| formula | space group | case | theory | remark | lowest optical phonon frequency at Γ (imaginary shown as negative) [cm⁻¹] |
|---|---|---|---|---|---|
| In₃GaSe₄ | P3m1 | - | PET-OMat-S+D3(BJ) (machine-learned potential) | - | 17.55 |
| antiperovskite Ti3InC | Pm-3m | - | PBEsol | - | 168.8 |
| hcp Hf | P63/mmc | - | RPBE | - | 81.04 |
| GaAlSb2 | P-4m2 | -2% biaxial strain in the (001) plane | RPBE | - | 60.79 |
| WMo₃S₆Se₂ | Cm | - | GFN1-xTB (tight binding) | doubtful: it relaxed to a cell whose proportions differ from the given one's by over 8% | 20.46 |
| Hg₂AsF | P3m1 | - | SevenNet-0 (machine-learned potential) | - | -51.16 |
| Ga₂SeS | - | 2D slab | PBE | - | 58.26 |
| Ga₃Zn | Pm3̄m | same cell size and shape as Au₃Zn | SevenNet-l3i5 (machine-learned potential) | - | 46.11 |
| AlGa₃P₄ | P4̄3m | ε_biax = +3% in the (001) plane | PBEsol | - | 97.45 |
| argutite (GeO₂) | - | - | PBE | - | 151.7 |
| zinc-blende CuBr | - | ε_biax = +1% in the (111) plane | PET-MAD-S 1.6 (machine-learned potential) | - | 130.3 |
| C | R3̄m | ε_biax = +1.6% in the (0001) plane | LDA | - | 32.38 |